Calculations on a two-dimensional (2D) nanosheet of Ga8TeSe3S4 with DFT-PBEsol yield a formation energy of -0.56 eV/atom.